Computed values

Crystal & Space group & Theory & Mean separation ⟨d⟩ between phosphorus and its 6 closest neighbors [Å] \\
\hline
TaNbAs2P2 & P1 & DFT (r2SCAN) & 2.662 \\